Computed values

InAl2PAs2 (P3m1, no. 156), -1% [0001] uniaxial strain by DFT (r2SCAN) => strain energy Es 0.987 meV atom⁻¹, uniaxial stress (+ tensile, − compressive) -1.322 GPa
CoCuAl2 (P4/mmm, no. 123) by LDA+SOC => net magnetic moment μ 0.00 μ_B/atom